Computed values

Formula  Symmetry  Functional  Computed bandgap [eV]
GaBiSrO5  #15  HSE06 hybrid DFT  2.52